First-principles data

According to PET-OMat-S (machine-learned potential), Ta$_{5}$Mn in Cmmm has a formation enthalpy of -0.03 eV atom⁻¹.

According to DFT (PBEsol), the (100) surface of LaPd2GaGe in P4/nmm (4.3 Å film) has a surface energy per unit area of 1.26 J m⁻².